Formula, Space group, System, Theory, Remark, Result
4H-CSi, -, "complex formed by a boron-on-silicon substitution and a magnesium-on-silicon substitution, 4H polytype, charge -2, spin 1/2, on the quasi-cubic site of Si and the quasi-cubic site of Si, about C1 symmetry, nucleus: C with 4 Si at 1.87 to 1.90 Å, 2.88 Å from the atom with the most spin", hybrid DFT (HSE06), -, isotropic ¹³C hyperfine coupling a 13.6 MHz; axial ¹³C hyperfine coupling b (A∥ = a + 2b) 6.25 MHz; net spin on the atom (in its Voronoi cell) 0.054 electrons; net s spin on the atom (in its PAW sphere) 0.003 electrons; net p spin on the atom (in its PAW sphere) 0.033 electrons
C, "Fd-3m, no. 227", "vanadium at a substitutional site, charge 0, spin 1/2, about D2d symmetry, nucleus: C with 4 C at 1.54 to 1.56 Å, 2.96 Å from the atom with the most spin, mean of 8 alike", PBEsol on HSE06 geometries, not a gapped ground state in this method, isotropic ¹³C hyperfine coupling a 0.63 MHz; axial ¹³C hyperfine coupling b (A∥ = a + 2b) 0.76 MHz; net spin on the atom (in its Voronoi cell) 0.002 electrons
α-Al2O3, "R-3c, no. 167", "complex formed by a carbon-on-aluminum substitution and a silicon-on-aluminum substitution, charge -1, spin 1/2, about C1 symmetry, nucleus: C with 2 O at 1.41 to 1.43 Å and 1 Si at 1.79 Å, part of the defect and with the most spin", r2SCAN on HSE06 geometries, in a test radical the isotropic part was over 25% off the all-electron value, isotropic ¹³C hyperfine coupling a 504 MHz; axial ¹³C hyperfine coupling b (A∥ = a + 2b) 79.4 MHz